First-principles data

- AlN, Zn incorporated on the Al sublattice neighboring a N vacancy: r2SCAN (remark: at or just beyond a band edge in HSE06) (-2/-3) defect level above the top of the valence band 5.16 eV